First-principles data

When CuAu$_{3}$In$_{8}$ (P422) is calculated with PET-MAD-S 1.6 (machine-learned potential), the average volume per atom is 21.6 A^3/atom.

When W$_\text{Cd}$ in wurtzite CdS (P6$_{3}$mc) (1 in 18) is calculated with optPBE-vdW (remark: doubtful: it includes the strain energy of another functional's geometry), the energy of substitution is 3.84 eV.